| formula | space group | case | theory | remark | result | measured |
|---|---|---|---|---|---|---|
| Zn2STe | P-4m2 | -0.75% biaxial strain in the (110) plane | PBE | - | strain normal to the (110) plane 0.816 % | - |
| Co6NbTa | P4/mmm, no. 123 | biaxial ε∥ = -1.6%, (001) plane | PBEsol | - | computed band gap 0.00 eV | - |
| SnSSe | P3m1 | P3m1 order with 10% unlike pairs | PET-OMat-S+D3(BJ) (machine-learned potential) | - | formation energy -0.45 eV per atom | - |
| AuGa3 | Fm-3m | - | PBEsol | doubtful: it includes the strain energy of another functional's geometry | formation energy -0.03 eV per atom | - |
| CdMgO3Zn | Imm2, no. 44 | uniaxial strain ε = +3% along [100] | PBE | - | volume 13.8 Å³ per atom | - |
| CoNiPt2Si4 | Pm, no. 6 | biaxial ε∥ = -3%, (010) plane | r2SCAN | - | mean in-plane stress, positive in tension -7.872 GPa | - |
| rhombohedral GeTe | - | - | PBE0 | - | computed band gap 1.23 eV | optical gap = 0.5 eV |
| AlAsGaSb | R3m, no. 160 | - | r2SCAN+rVV10 | without LO-TO splitting | highest zone-center phonon frequency 328 cm⁻¹ | - |
| HfS6Sn2 | C2/m, no. 12 | - | HSE06@PBE | - | computed smallest direct gap 1.790 eV | - |
| MoO2Se | P4/mmm | - | PET-OMat-S (machine-learned potential) | - | elastic constant C44 40.42 GPa; Poisson's ratio (Hill average) 0.252; longitudinal speed of sound in a polycrystal 6.790 km/s; transverse speed of sound in a polycrystal 3.913 km/s; elastic Debye temperature 490.9 K | - |
| HfO8Si2Zr | I-4m2, no. 119 | P = 6 GPa | PBEsol | - | change in volume -2.505 % | - |
| CrV3O6 | R3m | on the lattice of TiV3O6 | PBE | doubtful | density of states within about 0.2 eV of the Fermi level 0.438 states/eV per atom | - |